compound	case	theory	remark	result
β-Si₃N₄(0001) with OH and NH coverages of 6.0 and 6.0 nm⁻²	etch step (*N)2(*NH)Si(OH) + HCl(g) → (*N)2(*NH)SiCl + H2O(g) (HCl replacing OH), 1.50 nm² supercell	rev-vdW-DF2//r2SCAN+rVV10	not checked against measurements; the surface is metastable, as it has a lower form	adsorption energy before reaction (negative if bound) -0.34 eV; reaction energy (from the separated reactants to the separated products) 0.29 eV; reaction energy (from the separated reactants to the adsorbed products, before desorption) -0.12 eV; desorption energy of the gaseous product 0.41 eV
α-cristobalite SiO2(101) with 4.9 single silanols per nm²	etch step (*O)Si(CH3)3 + HF(g) → *OH + SiF(CH3)3(g) (HF breaking the last Si-O back bond), 1.63 nm² cell	rev-vdW-DF2//r2SCAN+rVV10	not checked against measurements	adsorption energy before reaction (negative if bound) -0.66 eV; reaction energy (from the separated reactants to the separated products) -0.13 eV; reaction energy (from the separated reactants to the adsorbed products, before desorption) -0.65 eV; desorption energy of the gaseous product 0.52 eV
hydroxylated monoclinic HfO2(001), with 7.6 bridging OH per nm²	reaction O-H* + ZrCl4 → O-ZrCl3* + HCl (first ligand exchange), 1.06 nm² surface cell	rev-vdW-DF2//r2SCAN+rVV10	not checked against measurements	adsorption energy before reaction (negative if bound) -2.49 eV; reaction energy (from the separated reactants to the separated products) -1.28 eV; reaction energy (from the separated reactants to the separated products, at the best site found) -1.74 eV; reaction energy (from the separated reactants to the adsorbed products, before desorption) -1.85 eV; desorption energy of the gaseous product 0.57 eV
H-passivated Si(001)-(2×1) with one P atom immediately below the reaction site	reaction SiH4(g) + H* → SiH3* + H2(g) (exchange with a surface group; the molecule's Si atom gives one of its own H atoms to the leaving group, and takes the surface's) at a surface Si atom, surface cell area 2.36 nm²	r2SCAN+rVV10	not checked against measurements	adsorption energy before reaction (negative if bound) -0.19 eV; reaction energy (from the separated reactants to the separated products) -0.15 eV; reaction energy (from the separated reactants to the adsorbed products, before desorption) -0.17 eV; desorption energy of the gaseous product 0.02 eV
clean (101̄0)-oriented AlN surface	reaction SiH4(g) → SiH3* + H* (dissociative adsorption; SiH3 goes to the N atom and H to the Al atom) at two bonded surface atoms (bare Al and bare N), surface cell area 1.23 nm²	r2SCAN+rVV10	not checked against measurements	adsorption energy before reaction (negative if bound) -0.54 eV; reaction energy (from the separated reactants to the product) -2.58 eV
β-ZrF₄(1̄11) slab	ligand transfer F* + SiCl4 → Cl* + SiFCl3, which hands Cl to a top Zr atom (originally bonded to 6 F), surface unit cell of 1.80 nm²	RPBE//r2SCAN+rVV10	not checked against measurements	adsorption energy before reaction (negative if bound) 0.45 eV; reaction energy (from the separated reactants to the separated products) -0.11 eV; reaction energy (from the separated reactants to the adsorbed products, before desorption) 0.23 eV; desorption energy of the gaseous product -0.34 eV
otherwise H-passivated Si(110) surface	reaction AsH2C(CH3)3(g) → AsHC(CH3)3* + H* (dissociative adsorption) at two top atoms that surface each other across a trough (bare Si and bare Si), surface cell area 1.25 nm²	HSE06-D3(BJ)//r2SCAN+rVV10	not checked against measurements; that state lies past the path's highest saddle	adsorption energy before reaction (negative if bound) -1.42 eV
clean Si(001)-2×1, with one Sn atom in the nearest like top site that isn't bonded to the site	reaction SiH4(g) → SiH3* + H* (dissociative adsorption) at the two atoms of one dimer (bare Si and bare Si), 2.36 nm² cell	r2SCAN+rVV10	not checked against measurements	adsorption energy before reaction (negative if bound) -0.37 eV; reaction energy (from the separated reactants to the product) -2.21 eV
otherwise H-passivated 4H-SiC(0001̄) surface with bilayer-high steps	reaction N2(g) → N2* (addition to dangling bonds; one N atom bonds to each site) at two neighbouring atoms of a step's edge (bare Si and bare Si), surface cell area 2.62 nm²	RPBE//r2SCAN+rVV10	not checked against measurements; a structure isn't fully relaxed; its electronic state is in doubt	adsorption energy before reaction (negative if bound) 0.04 eV; reaction energy (from the separated reactants to the product) -0.03 eV
dimerized Si₀.₅Ge₀.₅(100)-(2×1) with all dimer atoms singly capped by hydrogen	etch step (*Ge)(*GeH)(*Si)SiH + H2O(g) → (*Ge)(*GeH)SiH(OH) + *SiH (H2O breaking the Si-Si back bond), reactant geometry at Si: r(Si–H) = 1.49, r(Si–Si) = 2.36, r(Si–Ge) = 2.40 and 2.45 Å, scissile bond 2.36 Å, A_cell = 1.22 nm²	HSE06-D3(BJ)//r2SCAN+rVV10	not checked against measurements; one random arrangement of the alloy	adsorption energy before reaction (negative if bound) -0.24 eV; reaction energy (from the separated reactants to the product) -0.05 eV; reaction energy (from the separated reactants to the product, at the best site found) -0.11 eV
2×1-reconstructed clean Ge(001) surface at −1.5% biaxial in-plane strain	reaction Si2H6(g) → SiH3* + SiH3* (dissociative adsorption; the two halves go to the two atoms of one dimer) at whichever two nearby dimer atoms give the lowest path (bare Ge and bare Ge), surface cell area 2.48 nm²	rev-vdW-DF2//r2SCAN+rVV10	not checked against measurements	adsorption energy before reaction (negative if bound) -0.41 eV; reaction energy (from the separated reactants to the product) -1.59 eV
fluorinated wurtzite ZnO (101̄0) surface with an F coverage of 11.9 nm⁻²	ligand transfer F* + AlCl(CH3)2 → CH3* + AlFCl(CH3), which hands CH3 to a top Zn atom (originally bonded to 4 F and 1 O), surface unit cell of 1.34 nm²	HSE06-D3(BJ)//r2SCAN+rVV10	not checked against measurements; the surface is metastable, as it has a lower form	adsorption energy before reaction (negative if bound) -1.95 eV; reaction energy (from the separated reactants to the separated products) -0.34 eV; reaction energy (from the separated reactants to the adsorbed products, before desorption) -2.21 eV; desorption energy of the gaseous product 1.87 eV; reaction energy (from the separated reactants to the separated products, in the surface's lowest form found) -0.44 eV